Simulation summary

NPY$_{10}$ (P2/m) | DFT (PBEsol) | K$_{0}$: 48 GPa
C$_{2}$N$_{3}$Ta$_{4}$V (P3m1) | DFT (PBEsol) | K$_{0}$: 331 GPa
Au2CdGeTe4 (I-4) | SevenNet-l3i5 (machine-learned potential) | K$_{0}$: 44 GPa
Hg$_{2}$S$_{4}$SeZn$_{3}$ (Imm2) | PET-OMat-S (machine-learned potential) | K$_{0}$: 58 GPa
intermetallic Ta$_{2}$CrRu (P4/mmm) | SevenNet-0 (machine-learned potential) | K$_{0}$: 257 GPa
Ir4RhAl5 (P4/m) | PET-OMAD-S (machine-learned potential) | K$_{0}$: 220 GPa
Al$_{3}$Au$_{2}$CuHfTi$_{2}$ (Amm2) | DFT (PBEsol) | K$_{0}$: 143 GPa
InAl7As5P3 (R3m) | PET-OMat-S+D3(BJ) (machine-learned potential) | K$_{0}$: 75 GPa
HfZrPtSe3STe2 (Cm) | rVV10 | K$_{0}$: 34 GPa
intermetallic BaLa$_{2}$Au (P4mm) | DFT (PBEsol) | K$_{0}$: 27 GPa
intermetallic MnAlPb (I4mm) | BEEF-vdW (remark: doubtful: it relaxed to a cell whose proportions differ from the given one's by over 8%) | K$_{0}$: 46 GPa
BaSr$_{2}$Sb$_{2}$ (barium strontium antimonide) (P$\bar{3}$m1) | DFT-LDA | K$_{0}$: 33 GPa
Ca2HfZrSb4 (P2/m) | PET-MAD-S 1.6 (machine-learned potential) | K$_{0}$: 57 GPa
intermetallic Ru$_{2}$InSn (P4/mmm) | PET-OMAD-S (machine-learned potential) | K$_{0}$: 175 GPa
BaFS$_{2}$Sc (P4/mmm) | DFT (PBEsol) | K$_{0}$: 77 GPa
TiRhP (titanium rhodium phosphide) (P$\bar{6}$2m) | MACE-MPA-0 (machine-learned potential) | K$_{0}$: 175 GPa
ZrTe$_{4}$ (zirconium telluride) (P4/mcc) | DFT (r2SCAN) | K$_{0}$: 28 GPa
Ca$_{2}$ZrPbO$_{6}$ (calcium zirconium lead oxide) (R3) | SevenNet-0 (machine-learned potential) | K$_{0}$: 118 GPa
CaLuSSe (R3m) | DFT (PBEsol) | K$_{0}$: 76 GPa
Rh$_{3}$As$_{2}$ (rhodium arsenide) (P$\bar{3}$m1) | SevenNet-0 (machine-learned potential) (remark: doubtful: the cell is unstable against strain in DFT) | K$_{0}$: 175 GPa
intermetallic TiV$_{2}$ (Cmmm) | DFT (PBEsol) | K$_{0}$: 159 GPa
intermetallic PdCuZn$_{2}$ (P4/mmm) | DFT (PBEsol) | K$_{0}$: 150 GPa
CdScS$_{2}$ (cadmium scandium sulfide) (R$\bar{3}$m) | PET-OMAD-S (machine-learned potential) | K$_{0}$: 61 GPa
GaLiSTe (Cc) | PET-OMAD-S+D3(BJ) (machine-learned potential) | K$_{0}$: 40 GPa
Sc$_{2}$CrN$_{3}$ (scandium chromium nitride) (C2/m) | DFT (r2SCAN) | K$_{0}$: 222 GPa
Ti3Ir2Pt (P4/mmm) | DFT (PBEsol) | K$_{0}$: 235 GPa
tin sesquiselenide (Sn$_{2}$Se$_{3}$) (R$\bar{3}$m) | DFT-LDA | K$_{0}$: 45 GPa
As$_{2}$B$_{3}$InSb$_{2}$ (P$\bar{4}$m2) | hybrid DFT (HSE06) | K$_{0}$: 97 GPa
Hf2SSe3 (Pm) | rVV10 | K$_{0}$: 36 GPa
intermetallic Y$_{2}$Cu$_{3}$Zn (R$\bar{3}$m) | DFT (PBEsol) | K$_{0}$: 92 GPa
BeHgPb$_{2}$As$_{4}$ (beryllium mercury lead arsenide) (I$\bar{4}$2m) | PET-MAD-S 1.6 (machine-learned potential) | K$_{0}$: 54 GPa
intermetallic SrMgZn$_{2}$ (R3m) | DFT (PBEsol) | K$_{0}$: 35 GPa